PBE0-D3(BJ) gives the gas-phase reaction Ni(acnac)2 → Ni(acnac) + acnac (acnac: 4-methylamino-3-penten-2-onato) (remark: a ground state's spin is unsure) a Ni-N distance to the leaving ligand in the reactant of 1.947 Å, a Ni-O distance to the leaving ligand in the reactant of 1.917 Å, a total Wiberg-Mayer bond order to the leaving ligand of 0.67, a Bader charge on the leaving ligand in the reactant of -0.62 e and an electronic dissociation energy to unrelaxed fragments of 448 kJ/mol.